Computed values

Crystal	System	Functional	Remark	Percentage contribution of carbon to the conduction band minimum (CBM) [%]	Ec(minority spin) − Ec(majority spin) [eV]
C_N-doped cubic BN (F-43m) at 1.56% N-site occupancy (1.3×10^21 cm^-3)	periodic dopant array, charge state q = 0, cell fixed to the undoped r2SCAN lattice, local symmetry 3m, no SOC	LAK on r²SCAN geometries	not checked against measurements; another form is close in energy, and other methods may prefer it	0.5	0.006